First-principles data

Formula & Symmetry & Functional & Reflectance (450 nm) [%] & Reflectance (550 nm) [%] & Reflectance (633 nm) [%] & Reflectance (650 nm) [%] \\
\hline
SnSiSe$_{3}$ & P$\bar{3}$1m & r2SCAN+rVV10 & 31 & 34 & 32 & 31 \\
LaHfNi$_{2}$Al$_{4}$ & Amm2 & r2SCAN meta-GGA & 50 & 53 & 58 & 58 \\
La$_{2}$Ir$_{4}$Ga$_{3}$Sb & P$\bar{4}$m2 & r2SCAN meta-GGA & 50 & 50 & 55 & 57 \\
SrCa$_{2}$Cu$_{6}$ & P6/mmm & r2SCAN meta-GGA & 51 & 55 & 57 & 57 \\
Zr$_{3}$Pd$_{7}$ & C2/m & r2SCAN meta-GGA & 55 & 52 & 50 & 51 \\
Ba$_{3}$Ca$_{2}$Mg$_{7}$ & R$\bar{3}$m & r2SCAN meta-GGA & 58 & 58 & 60 & 62 \\
Nb$_{4}$Cr$_{3}$Ru & Pmmm & r2SCAN meta-GGA & 60 & 61 & 58 & 58 \\
La$_{3}$Mg$_{2}$Ga & P$\bar{3}$m1 & r2SCAN meta-GGA & 58 & 61 & 57 & 57 \\
YCu$_{6}$Au$_{6}$ & Immm & r2SCAN meta-GGA & 54 & 60 & 69 & 71 \\
DyZn & Pm$\bar{3}$m & r2SCAN meta-GGA & 49 & 51 & 51 & 51 \\
Zr$_{2}$Ir$_{3}$Si$_{4}$ & Cmce & r2SCAN meta-GGA & 45 & 49 & 52 & 52 \\
Y$_{4}$CoAu$_{3}$ & P4/mmm & r2SCAN meta-GGA & 36 & 38 & 45 & 47 \\
La$_{2}$Al$_{2}$I & P6$_{3}$/mmc & r2SCAN+rVV10 & 39 & 44 & 47 & 48 \\
SrCu$_{5}$Ge$_{2}$ & Immm & r2SCAN meta-GGA & 39 & 59 & 68 & 69 \\
Sc$_{5}$Pt$_{9}$Si$_{7}$ & P$\bar{6}$ & r2SCAN meta-GGA & 49 & 51 & 52 & 52 \\
Hf$_{3}$Rh$_{2}$Au$_{3}$ & P$\bar{6}$2m & r2SCAN meta-GGA & 45 & 44 & 54 & 54 \\
Mg$_{4}$NiRh & P4/mmm & r2SCAN meta-GGA & 54 & 49 & 55 & 58 \\
ZrPtGe & Pnma & r2SCAN meta-GGA & 49 & 49 & 54 & 54 \\
Ti3V2P3 & P63/mcm & r2SCAN meta-GGA & 50 & 55 & 60 & 59 \\
In$_{4}$SbSe$_{3}$ & I4/mmm & r2SCAN+rVV10 & 44 & 36 & 37 & 36 \\
silver tellurate & Pbam & r2SCAN meta-GGA & 15 & 15 & 17 & 17 \\
La$_{2}$YNi$_{4}$Ga$_{2}$ & C2/m & r2SCAN meta-GGA & 52 & 55 & 56 & 56 \\
Y$_{2}$AgAu$_{3}$Ga$_{4}$ & P$\bar{4}$m2 & r2SCAN meta-GGA & 46 & 55 & 58 & 60 \\
Sr$_{5}$Ag$_{2}$Au & I4/mcm & r2SCAN meta-GGA & 57 & 64 & 69 & 70 \\
Hf$_{4}$Rh$_{7}$Ge$_{6}$ & Im$\bar{3}$m & r2SCAN meta-GGA & 52 & 52 & 58 & 59 \\
CuInZrTe$_{2}$Se & Cmcm & r2SCAN+rVV10 & 45 & 45 & 48 & 48 \\
Ti$_{4}$CBi$_{2}$N & P$\bar{3}$m1 & r2SCAN meta-GGA & 48 & 53 & 55 & 56 \\
Zr4InC2Bi & P-6m2 & r2SCAN meta-GGA & 40 & 55 & 52 & 52 \\
Hf$_{3}$RhPd$_{2}$Ga$_{3}$ & P$\bar{6}$ & r2SCAN meta-GGA & 53 & 53 & 54 & 54 \\
ScPd$_{6}$Al$_{5}$ & Cmmm & r2SCAN meta-GGA & 49 & 48 & 51 & 52 \\
Bi$_{2}$SbTe$_{3}$ & P$\bar{3}$m1 & r2SCAN+rVV10 & 75 & 72 & 70 & 69 \\
Sr$_{6}$Zn$_{5}$Al & Cmmm & r2SCAN meta-GGA & 63 & 62 & 61 & 60 \\